Computed values

With a photodiode's simulation (drift-diffusion, with HSE06's gap and AMSET on r2SCAN's bands), we obtain for Dy9B5S21 [R3, No. 146] a photodiode 3 dB bandwidth of 0.38 GHz, a bandwidth-efficiency product (BEP) of 0.38 GHz, a saturation photocurrent per unit area of 41.1 A/cm² and a QE at 355 nm of 100 %.
Calculations on SiSeS [P2_1/c, No. 14] with Boltzmann equation in r2SCAN+D4 yield a Wigner coherence term as a fraction of the total lattice thermal conductivity at room temperature (r2SCAN, Boltzmann transport) of 2.00 %, a κl,avg (300 K, phonon BTE, r2SCAN) of 3.81 W m-1 K-1, a mean phonon Γ/ω (r2SCAN+vdW, 300 K) of 0.8 %, a smallest eigenvalue of the κL tensor at room temperature (r2SCAN-BTE) of 1.11 W m-1 K-1 and a lattice thermal conductivity anisotropy κ_max/κ_min at room temperature (dispersion-corrected r2SCAN) of 6.12.
Calculations on BaZn2O3 [Immm, No. 71] with HSEsol yield a volume per atom of 12.9 Å³ per atom.
Calculations on CuBe2GaSe4 [I-4, No. 82] with HSE06 yield a calculated electronic band gap of 2.49 eV.
Calculations on MnFe4 [Fmmm, No. 69] with r2SCAN+DMFT at 600 K with a fixed double counting yield a relative change in resistivity for a tenfold reduction in the assumed scattering rate of 10 %, a paramagnetic-state power factor at 600 K from dynamical mean-field theory of 0.0 μW/(cm K²) and a paramagnetic-state electron thermal conductivity at 600 K from dynamical mean-field theory of 18.8 W m-1 K-1.
With r2SCAN+U, with HSE06's ε∞, we obtain for Ni2Mn3O8 [Pmn2_1, No. 31] an εs of 12.6.
With r²SCAN, we obtain for Sc2MoO6 [P4_2/mnm, No. 136] a volume per atom of 11.7 Å³ per atom.
With r2SCAN+U, we obtain for Sr2FePdO6 [R-3, No. 148] a magnetization M of 0.00 μ_B/atom.
With r²SCAN, we obtain for zinc blende CdS an a-axis lattice thermal conductivity at room temperature (r2SCAN, phonon BTE) of 15.20 W m-1 K-1, a BTE-calculated b-direction phonon thermal conductivity κph at room temperature in r2SCAN of 15.20 W m-1 K-1, a r2SCAN BTE lattice thermal conductivity along c at room temperature of 15.20 W m-1 K-1, a Λ50 at room temperature (phonon BTE, r2SCAN) of 171.9 nm, a Tr(κL)/3 of the isotopically pure material at room temperature (BTE, r2SCAN functional) of 16.03 W m-1 K-1 and a four-phonon scattering fraction for heat-carrying modes at room temperature from the Boltzmann transport equation with r2SCAN of 32.3 %. In experiments on CdS (greenockite, P63mc), the thermal conductivity is 14 W/(m K) (in the basal plane). In experiments on CdS (phase not stated), the thermal conductivity is 0.2 W/(cm K) (along c, 300 K, lattice part).
With r2SCAN+rVV10, we obtain for CuIn2AsS2 [I-4m2, No. 119] an E_f of -0.51 eV per atom.
Calculations on Cr3MoO6 [R3, No. 146] with r2SCAN+U yield an E_f of -2.25 eV per atom.
Calculations on Zn3Mn9O16 [P-4m2, No. 115] with r2SCAN+rVV10 yield a highest longitudinal piezoelectric charge constant of 0.453 pC/N, a largest e33 over all crystal orientations of 0.06 C/m², a maximum e31,f of 0.07 C/m², a piezoelectric d coefficient for hydrostatic loading of 0.0 pC/N and a highest piezoelectric charge constant in shear of 1.0 pC/N.
With the Boltzmann equation for a metal (on r2SCAN's electron-phonon coupling, with PBEsol's spin-orbit correction), we obtain for AlB2-type HfB2 a r2SCAN electron mean free path at room temperature, including any spin-orbit correction of 43.8 nm, a ρph(300 K) from r2SCAN with any SOC correction of 5.58 μΩ-cm, a r2SCAN resistivity of a square wire of width 8 nm at room temperature, including any spin-orbit correction of 28.9 μΩ-cm, a Drude relaxation time at room temperature (r2SCAN, with any spin-orbit correction) of 41.0 fs, a resistivity anisotropy ρ_max/ρ_min (r2SCAN, with any spin-orbit correction) of 1.19 and a r2SCAN electron-phonon resistivity at room temperature in the lowest-resistivity direction, including any SOC correction of 5.28 μΩ-cm.
Calculations on CaHgO2 [R-3m, No. 166] with r2SCANh yield a high-frequency dielectric constant ε∞ of 3.74, a lowest zone-center optical phonon frequency of 121 1/cm and a max. Gamma-point phonon frequency (incl. LO/TO splitting) of 751 1/cm.
Calculations on BaAu2SnS4 [I222, No. 23] with phonons at Γ and the response to a field (r2SCAN+rVV10) yield a static dielectric constant used in AMSET of 11.6 and an effective POP energy of 14 meV.
Calculations on Ag2HgSnTeSe3 [Cm] with r²SCAN yield a volume per atom of 29.5 Å³ per atom.